Computed values

clean m-HfO$_2$(-111), surface Hf atom (bonded to 6 O, and to Cl of the adsorbate; 1.4 Å below the adsorbate-free surface's top heavy atom; one of 3 alike) beside the adsorbed product of the step HfCl4 → HfCl3* + Cl*, at a coverage of 0.76/nm² by HSE06 ΔSCF on r2SCAN+rVV10 geometries (remark: its lab check passed, but had no case like this; the product may have lower forms; less sure for a transition metal in a compound) => Hf 4f7/2 binding energy shift relative to the substrate peak 0.11 eV